[PBE+D3(BJ)] Lu1 S6 V1 [Pm], 2D sheet, number of layers: 1: average nearest-neighbor distance = 2.274 angstrom, thickness between the outermost atoms = 6.181 angstrom, a-axis length = 3.348 angstrom, unit-cell edge length b = 5.023 angstrom